Calculated properties

## TlDyP2Se6 [No. 4]
the study of doping limits (r2SCAN+rVV10, against HSE06's band edges) results
depth of the n-type pinning level below the bottom of the conduction band: 0.93 eV
p-type pinning energy relative to the VBM: -0.30 eV

## HfZrSe2S2 [No. 156]
the study of doping limits (r2SCAN+rVV10, against HSE06's band edges) results
depth of the n-type pinning level below the bottom of the conduction band: -1.02 eV

## lead sulfide PbS [No. 63]
the study of doping limits (r2SCAN+rVV10, against HSE06's band edges) results
depth of the n-type pinning level below the bottom of the conduction band: -0.04 eV
p-type pinning energy relative to the VBM: -0.11 eV

## cesium thallium indium bromide Cs2TlInBr6 [No. 14]
the study of doping limits (r2SCAN+rVV10, against HSE06's band edges) results
depth of the n-type pinning level below the bottom of the conduction band: 0.81 eV

## PbBiO2(NO3) [C2221]
the study of doping limits (r2SCAN+rVV10, against HSE06's band edges) results
depth of the n-type pinning level below the bottom of the conduction band: 1.60 eV

## BaYAuTe3 [Cmcm]
the study of doping limits (r2SCAN+rVV10, against HSE06's band edges) results
depth of the n-type pinning level below the bottom of the conduction band: 0.73 eV

## LiSiAsSe [No. 29]
the study of doping limits (r2SCAN+rVV10, against HSE06's band edges) results
depth of the n-type pinning level below the bottom of the conduction band: 0.65 eV

## NaLiMgSnSe4 [No. 4]
the study of doping limits (r2SCAN+rVV10, against HSE06's band edges) results
depth of the n-type pinning level below the bottom of the conduction band: 1.08 eV